- SiH3CH3 adsorbate on Si-terminated Mo3Si(110) bearing 5.9 I atoms nm⁻², 1.35 nm² cell: rev-vdW-DF2 (remark: a rough estimate, and no saddle; the path's top lies elsewhere) barrier to passage of the molecule through the surface layer, measured from the gas phase 1.21 eV
- 4H-SiC (P63mc), Be on Si's site, 4H polytype, charge -1, Cs symmetry: DFT-r2SCAN ⟨d(Be–C)⟩ over 3 C neighbors of the defect Be 1.832 angstrom, total spin magnetic moment 1 Bohr magnetons
- HfCp(NMe2)3 adsorbed on hydroxylated β-Ga2O3(010), with 5.8 terminal OH and 5.8 bridging OH per nm², coverage 0.73 per nm², reacted: HfC11H25N3 (with H2 from the surface, on O): r2SCAN+rVV10 (remark: not checked against measurements; other products may be lower) reactive adsorption energy relative to the gas-phase molecule (negative = exothermic) -2.57 eV
- the gas-phase abstraction Cu(iPr-amd) + NH2 → Cu(CH3CH(CH2)NC(CH3)NCH(CH3)CH3) + NH3, iPr-amd: N,N'-diisopropylacetamidinate: transition-state theory with Eckart tunneling on PBE0-D3(BJ)//ωB97X-D3(BJ) (remark: not checked against measurements; overstated, as the saddle lies below the reactants; the pair may be trapped as a complex) log10 k at 100 °C (high-pressure limit, k in cm³ molecule⁻¹ s⁻¹) -9.2, log10 k at 200 °C (high-pressure limit, k in cm³ molecule⁻¹ s⁻¹) -9.2, log10 k at 300 °C (high-pressure limit, k in cm³ molecule⁻¹ s⁻¹) -9.2, log10 k at 400 °C (high-pressure limit, k in cm³ molecule⁻¹ s⁻¹) -9.1
- cubic BN (F-43m) with Ge on 3.12% of the B sites (2.7×10²¹ cm⁻³), periodic array of neutral dopants, at the undoped r2SCAN lattice: DFT-r2SCAN (remark: not checked against measurements) mean lattice strain Δa/a on cell relaxation 0.914 %, linear lattice strain per unit dopant concentration 3.44 Å3, calculated strain-induced band-gap shift (dopant lattice strain only) -0.036 eV
- amorphous 2:1:3 indium-gallium-zinc oxide, In atom (bonded to 5 O and 1 H; to 6 O without the defect; 1.96 Å from the defect) at an O vacancy holding two H (charge 0; as two H on metals; the missing O was bonded to 3 In and 1 Zn; nearest metals In at 2.0 Å, In at 2.1 Å, Zn at 2.5 Å, In at 2.6 Å and Zn at 3.2 Å): HSE06 on r2SCAN geometries (remark: such values missed their lab check, which had only other elements; a learned potential made the glass) ¹¹⁵In NMR quadrupolar coupling parameter C_Q 105 MHz
- InAlP2 (P-4m2, tetragonal), Cr atom occupying an In lattice site: DFT-HSE06 (remark: this method missed its lab check on levels) emission linewidth at 300 K for electron capture by the 0 charge state 0.27 eV
- originally bare a-Al2O3 slab with 14.4 S atoms/nm² substituted on O sites, reaction O(surface) + 1/2 S2(g) → S(surface) + 1/2 O2(g), 1.11 nm² cell: RPBE//r2SCAN+rVV10 (remark: not checked against measurements; a rebuilt layer, which a real surface needn't reach; one patch of a glass that a learned potential made; the slab may be too thin) mean reaction energy between zero coverage and this coverage 2.31 eV
- substrate-free Hf0.5Zr0.5O2 film 6 cation layers thick, cut parallel to the (001) plane of the monoclinic P21/c crystal, Hf and Zr in alternate planes, 2×1 cell, bare, doped with 1 La for Hf and 1 interstitial H per 53 Å² cell, dopants in the middle layers: one-shot HSE06 on r2SCAN+rVV10 orbitals and geometries (remark: not checked against measurements; the k-mesh can miss a band edge) vacuum level minus VBM at the face whose vacuum level was higher before doping 8.36 eV, vacuum level minus VBM at the face whose vacuum level was lower before doping 8.12 eV, electron affinity on the side that had the higher vacuum level in the undoped film 3.25 eV, χ, face with the lower vacuum level pre-doping 3.00 eV, calculated band gap Eg (counting any surface states) 5.11 eV
- cleavage of SiH2I2* into SiHI2* and H* on the (100) face of Co/Si-terminated CoSi predosed with 0.6 iPr-dad per square nanometre, 1.56 nm² cell, iPr-dad: 1,4-diisopropyl-1,4-diazabutadiene: harmonic transition-state theory on rev-vdW-DF2 (remark: this method missed its lab check on clean surfaces' barriers) log10 γ (reaction probability per gas-phase collision with the surface, no blocking by the layer, 300 °C) 0.0
- transition state of the gas-phase ligand exchange Co(Me-amd)2 + Al(CH3)3 → Co(Me-amd)(CH3) + Al(Me-amd)(CH3)2, quartet path, step 1 of 2; Me-amd: N,N'-dimethylacetamidinate: ωB97X-D3(BJ) d(Al–N) for the bond formed by the reaction 1.98 angstrom, aluminum-nitrogen bond order from Mayer analysis for the bond that the reaction forms 0.53
- BiSbTe3 (P2/m, monoclinic), W at an interstitial site, an ordered alloy: r2SCAN+rVV10 with HSE06 band edges (remark: a lower state may be missing; a further charge may be stable; this method missed its lab check) minimum stable charge q_min 0.00 e
- gaseous InCl2(NEtMe), name: dichloro(ethylmethylamido)indium: G0W0@ωB97X-D3(BJ)//ωB97X-D3(BJ) (remark: not checked against measurements) electron binding energy of occupied level 2, numbered downward from the highest with degenerate levels taken together 11.3 eV, electron binding energy of occupied level 3, numbered downward from the highest with degenerate levels taken together 11.3 eV, electron binding energy of occupied level 4, numbered downward from the highest with degenerate levels taken together 11.5 eV, electron binding energy of occupied level 5, numbered downward from the highest with degenerate levels taken together 11.9 eV, electron binding energy of occupied level 6, numbered downward from the highest with degenerate levels taken together 12.2 eV, electron binding energy of occupied level 7, numbered downward from the highest with degenerate levels taken together 12.3 eV
- gaseous InMe3(py), name: trimethyl(pyridine)indium: G0W0@ωB97X-D3(BJ)//ωB97X-D3(BJ) (remark: not checked against measurements) electron binding energy of occupied level 2, numbered downward from the highest with degenerate levels taken together 10.4 eV, electron binding energy of occupied level 3, numbered downward from the highest with degenerate levels taken together 10.4 eV, electron binding energy of occupied level 4, numbered downward from the highest with degenerate levels taken together 11.3 eV, electron binding energy of occupied level 5, numbered downward from the highest with degenerate levels taken together 12.8 eV, electron binding energy of occupied level 6, numbered downward from the highest with degenerate levels taken together 12.9 eV, electron binding energy of occupied level 7, numbered downward from the highest with degenerate levels taken together 13.8 eV
- Si-I, substitutional C paired with Co at an interstitial site, in its lowest form at each charge: DFT-r2SCAN relaxation volume of the defect with charge 0 -24.4 Å3, biaxial strain coefficient of the defect formation energy ((001) plane, tensile positive), lowest value over all orientations, charge state 0 147 meV/%, (dE_f/dε_∥)_max over orientations, (001) biaxial strain, tension positive, q = 0 266 meV/%, minimum ∂E_form/∂ε over orientations, uniaxial tension along [110] with lateral relaxation, charge state 0 69 meV/%, highest slope of formation energy vs. tensile strain among defect orientations, uniaxial stress along [110], charge 0 143 meV/%
- Ta substituting for Si at the (131) twin boundary in C54 TiSi2, substituting on the most compressed Si site, one solute atom per 0.73 nm², with a the shortest axis and c the longest: DFT-r2SCAN (remark: not checked against measurements) E_seg relative to a substitutional site in bulk TiSi2 (negative if bound) -0.32 eV
- hexagonal GaN, Li atom occupying a Ga lattice site paired with Li at an interstitial site, charge 0, spin 1/2, about Cs symmetry, nucleus: N with 3 Ga at 1.94 to 1.97 Å and 1 Li at 1.96 Å, with the most spin: DFT-HSE06 p-projected spin magnetization within the atom's PAW sphere 0.501 electrons
- bare Ru(0001), band of the rock of CH3 bonded to N (mixed with the antisymmetric deformation of CH3 bonded to N; the highest in wavenumber of 3 such; 4 modes per cell) at the reacting site after the step Ti(NMe2)4 → Ti(NMe2)3* + NMe2*, 1.0 nm² cell: r2SCAN+rVV10 (remark: not checked against measurements; the product may have lower forms) out-of-plane IR intensity per cell 9.5 km/mol
- alpha-cristobalite SiO2 (101) surface carrying 4.9 × 10¹⁴ single silanols/cm², band of the bend of CH bonded to two C and Ir (the 4th highest in wavenumber of 5 such; 2 modes per cell) at the reacting site after the step O-H* + Ir(MeCp)(chd) → O-Ir(chd)* + MeCpH (chd = 1,3-cyclohexadiene), 1.6 nm² cell: rev-vdW-DF2 (remark: not checked against measurements; the product may have lower forms) out-of-plane IR intensity per cell 61 km/mol
- reaction H2* → 2 H* on Al/Rh-terminated RhAl(110) precovered with 15.8 Al per nm², 1.01 nm² cell: harmonic transition-state theory on optB88-vdW//rev-vdW-DF2 (remark: the same calculation in rev-vdW-DF2 missed its lab check on clean surfaces' barriers; the surface itself rearranges) log10(kf/s⁻¹) at 200 °C 1.1, log10(kf/s⁻¹) at 300 °C 2.6, log10(kf/s⁻¹) at 400 °C 3.6, log10 of the site-normalized backward rate constant in s⁻¹ at unit coverages, 300 °C 2.1, log10 γ at 300 °C, γ = reaction probability per gas-surface collision -8.7
- antipolar orthorhombic (Pbca) ZrO2 with Sc on 6.25% of the cation sites and Mo on 3.12% of the cation sites, stress-free, one quasi-random Zr29Sc2MoO64 cell: r2SCAN+rVV10 ECN of O 3.4, average bond length of O 2.136 angstrom
- amorphous 1:4:1 indium-gallium-zinc oxide, In atom (neighbours O at 2.02, 2.11, 2.13, 2.15 and 2.29 Å; nearest metal Ga at 2.91 Å; 5.43 Å from the defect) at an O vacancy holding one H (charge 0; as H on metal; the missing O was bonded to 1 In and 2 Ga; nearest metals Ga at 1.7 Å, Ga at 1.9 Å, In at 2.4 Å, Ga at 3.4 Å and Zn at 3.5 Å): LAK on r2SCAN geometries (remark: not checked against measurements; a learned potential made the glass; it may ionize in a larger cell; the isotropic part lacks core polarization; this form is never the stable one in HSE06) Fermi contact term for ¹¹⁵In 173 MHz, smallest-magnitude eigenvalue of the In-115 hyperfine matrix 170 MHz, principal value of A(¹¹⁵In) with the second-largest magnitude 170 MHz, largest-magnitude principal value of the ¹¹⁵In hyperfine tensor 178 MHz
- hydrogen atom adsorbed on Al/Ni-terminated NiAl (110) with a prior H coverage of 11.0 per nm², 1.64 nm² cell: optB88-vdW//rev-vdW-DF2 (remark: the same calculation in rev-vdW-DF2 missed its lab check on clean surfaces) formation energy referenced to gas-phase H2 0.00 eV
- Si2H6* → SiH3SiH2* + H* on Ni/Si-terminated NiSi(111) with 1.9 Cp/nm² preadsorbed, 1.54 nm² cell: optB88-vdW//rev-vdW-DF2 (remark: the same calculation in rev-vdW-DF2 missed its lab check on clean surfaces' barriers; getting through the layer probably has a higher barrier) activation barrier relative to the adsorbed reactant 0.22 eV, ETS − E(separately adsorbed products) 1.58 eV, transition-state energy relative to the gas-phase reactant -0.36 eV
- Al(C2H5)I2* → Al(C2H5)I* + I* step on a θ-CuAl2(101) slab with mixed Al/Cu termination: harmonic transition-state theory on optB88-vdW//rev-vdW-DF2 (remark: the same calculation in rev-vdW-DF2 missed its lab check on barriers) log10(kf/s⁻¹) at 200 °C 12.2, log10(kf/s⁻¹) at 300 °C 12.2, log10(kf/s⁻¹) at 400 °C 12.2, log10 of the site-normalized backward rate constant in s⁻¹ at unit coverages, 300 °C 11.9, log10 γ at 300 °C, γ = reaction probability per gas-surface collision 0.0
- amorphous 1:1:4 indium-gallium-zinc oxide, Zn atom (bonded to 5 O; 2.43 Å from the defect) at interstitial H (charge +1; as a hydroxyl; nearest metals Zn at 2.4 Å, Zn at 2.4 Å, Zn at 2.4 Å, Zn at 2.6 Å and In at 2.7 Å): HSE06 on r2SCAN geometries (remark: such values missed their lab check; a learned potential made the glass; includes a lasting rearrangement of the glass) ⁶⁷Zn quadrupolar coupling constant C_Q 22.3 MHz
- reaction MoO(PhMe)* → MoO* + PhMe* on Mo(110): harmonic transition-state theory on optB88-vdW//rev-vdW-DF2 (remark: the same calculation in rev-vdW-DF2 missed its lab check on barriers; an adsorbate's ring lies on the surface, and has nearly left its metal; the saddle has no imaginary mode on a rigid slab) log10(kf/s⁻¹) at 200 °C 4.0, log10(kf/s⁻¹) at 300 °C 5.6, log10(kf/s⁻¹) at 400 °C 6.7
- amorphous In-Zn oxide (In:Zn = 1:5), O atom (neighbours Zn at 1.93 Å (which has 4 O), Zn at 1.97 Å (4 O), Zn at 2.03 Å (4 O), In at 2.14 Å (5 O); 2.63 Å from the defect) at interstitial H (charge -1; as H on metal; nearest metals In at 1.8 Å, Zn at 1.8 Å, Zn at 2.8 Å, Zn at 2.9 Å and Zn at 3.0 Å): DFT-r2SCAN (remark: such values missed their lab check; a learned potential made the glass; usually not the lowest form at this charge; the sign means little, as η is near 1) C_Q(¹⁷O) -1.43 MHz, EFG asymmetry parameter η 0.96
- In migration along the Σ5 (210)[001] symmetric tilt grain boundary in fcc Rh: DFT-PBEsol (remark: the same calculation in r2SCAN missed its lab check) E(substitutional In) − E(most stable In state there) 0.00 eV, energy of the In–vacancy complex on Rh sites above the most stable In configuration there 0.45 eV, relative stability of the In interstitial/interstitialcy (energy above the lowest-energy In state there) 1.20 eV
- a-Al2O3/a-In3GaZn2O8 stack, Ga atom (bonded to 4 O at 1.85 to 1.92 Å; 4.8 Å from the defect's centre; 1.2 Å into the amorphous In3GaZn2O8 from the interface) at an O vacancy with added H (charge +3; 1.2 Å into the amorphous In3GaZn2O8 from the interface) in a stack: PBEsol ΔSCF on HSE06 geometries (remark: atoms' shifts narrowly missed their lab check; one small model of the interface; includes a wider rearrangement of the stack; atoms move off their sites; the passivant doesn't stay bonded at the defect) Ga 2p binding energy shift relative to the average inside the defect-free amorphous In3GaZn2O8 0.55 eV, initial-state Ga 2p CLS vs. the mean line of the defect-free a-In3GaZn2O8 interior 0.58 eV, core-hole screening part of the gallium 2p XPS peak shift from the mean position inside the defect-free amorphous In3GaZn2O8 layer -0.03 eV
- aqueous oxidation of the Si-H bond of SiH2(SiH3)-H (a cluster model of silicon) by H2O2 with HCl, 3 further explicit waters, etchant at 1 mol/L, its parts already together, one-step oxidation: ωB97M-V/SMD//B3LYP-D4 (remark: this method missed its lab check) free energy of the pre-reaction complex with respect to the isolated reactants at 25 °C 29.5 kJ/mol, Gibbs energy ΔG of the post-reactive complex relative to the reactants at infinite separation (25 °C) -402.1 kJ/mol
- monoclinic ZrO2 (P21/c), Pd on Zr's site, net spin 1 μB at charge -1 and 0 μB at charge -2, in a metastable form at charge -1: DFT-r2SCAN (remark: such values missed their lab check) Franck–Condon shift dFC in charge state -1, from the geometry of charge state -2 0.83 eV, SHR in charge state -1, from the geometry of charge state -2 39, effective mode energy in charge state -1, one-dimensional -1/-2 configuration coordinate 16 meV, Franck–Condon shift dFC in charge state -2, from the geometry of charge state -1 1.47 eV, SHR in charge state -2, from the geometry of charge state -1 58, effective mode energy in charge state -2, one-dimensional -1/-2 configuration coordinate 22 meV